Calculated properties

Compound & Space group & Case & Method & Remark & Result \\
\hline
CoCuAl & No. 216 & (110) surface, d$_{slab}$ = 9.8 Å & GGA-PBE & doubtful: the cells may differ in a second way, such as a distortion that only some of them made, so their differences needn't come from the stated change & WF 4.2 eV \\
Sn$_3$SiGe$_5$C$_9$ & No. 157 & bismuth-for-tin substitution (BiSn), 1 out of 6 & r2SCAN+D3(BJ) & doubtful: the moment doesn't fit the electron count, so bands are partly filled on this k-mesh & theoretical maximum gap around the Fermi energy 0.928 eV; theoretical E$_{gap}$ (HOMO-LUMO) 0.000 eV \\
TaWS$_2$Se$_2$ & No. 187 & bismuth-for-tantalum substitution (BiTa), doped with 25% bismuth & GGA-PBE & doubtful: the average over energy may be far from the value at the Fermi level itself, and can even change the other way & density of states within about 0.4 eV of the Fermi energy 0.302 states/eV per atom \\
B$_2$NAs & No. 156 & - & PBEsol0 & - & theoretical band gap 1.0 eV \\
β-Ga2O3 & C2/m & (100) surface, 18.2 Å film & revPBE+D3(BJ) & - & valence band maximum below the vacuum level 7.0 eV \\
Zr$_2$CuSe$_4$ & No. 141 & neutral missing copper atom (VCu), 28-atom supercell, referenced to the pure elements & GGA-PBEsol & - & formation energy E$_f$ -0.3 eV \\
ScNbB$_2$ & No. 26 & - & DFT-LDA & - & density of states within about 0.4 eV of the Fermi energy 0.544 states/eV per atom \\
BiPd & P63/mmc & neutral H interstitial, 32-atom cell & GGA-PBE & - & density of states within about 0.4 eV of the Fermi energy 0.448 states/eV per atom \\
ordered In$_{0.25}$Ga$_{0.25}$Al$_{0.5}$P & R3m, #160 & (11$\bar{2}$0) facet, thickness t = 7.9 Å & HSE06+D3(BJ) & - & theoretical band gap 2.1 eV \\
HgZnSSe & No. 156 & - & Stillinger-Weber (force field) & - & mean atomic volume 24 Å³ per atom \\
CdHgTe$_2$ & No. 156 & (11$\bar{2}$0) surface, d$_{slab}$ = 6.9 Å & PET-MAD-S 1.6 (machine-learned potential) & - & surface energy 0.2 J m-2 \\
Ge$_2$SiN$_4$ & No. 6 & aluminum-for-germanium substitution (AlGe) (site 2 of 4), 1 out of 8 & HSEsol & doubtful & total spin moment m$_s$ of the cell 0.002 μB; maximum local spin moment 0.220 μB \\